Simulation summary

optB88-vdW run on silver gallium tin selenide (Ag2GaSnSe4) in No. 82 finished: density of states N(E) averaged over approximately EF ± 0.4 eV = 0.308 states/eV per atom
PET-OMat-S (machine-learned potential) run on Zr2PS2 in No. 166, Cl-for-S substitution, 1-in-14 replacement (remark: doubtful: it includes the strain energy of another functional's geometry) finished: ΔE_sub = -0.59 eV